Calculated properties

Crystal & Space group & Case & Method & Remark & d(Ta–Si) for the 4th closest Si atom among the neighbours of Ta and of its initial site [Å] & k_stretch(Ta–Si) for the 4th closest Si to Ta among those adjacent to it or to its initial site [eV/Å²] \\
\hline
4H-SiC & P6_3mc & C-site Ta, 4H polytype, quasi-cubic (k) C site, charge +1, Ta relaxed off the site & DFT-PBEsol & from a small supercell, whose images affect the defect strongly & 2.67 & 5.2 \\